Computed values

Calculations on gaseous [SnF2]2 with PBE0-D3(BJ) yield a shortest Sn-F distance (centre to ligand) of 1.939 Å, a longest Sn-F distance (centre to ligand) of 2.137 Å, an intrinsic atomic orbital charge on the central Sn of 1.19 e, a Bader charge on the central Sn of 1.53 e and a distance between the two central atoms of 3.427 Å.

Calculations on gaseous SnF4(AsH3)⁻ (doublet, in loosely held pieces, anion of: (arsine)tetrafluorotin) with ωB97X-D3(BJ) yield a shortest Sn-F distance of 1.950 Å and a Sn-As distance of 3.990 Å.

With ωB97X-D3(BJ), we obtain for gaseous SnF4(PMe3)⁻ (doublet, anion of: tetrafluoro(trimethylphosphine)tin) a shortest Sn-F distance (center to ligand) of 1.984 Å, a longest Sn-F distance (center to ligand) of 2.045 Å, a Sn-P distance of 2.806 Å, a smallest F-Sn-F angle of 90 degrees, a largest F-Sn-F angle of 160 degrees and a smallest F-Sn-P angle of 71 degrees.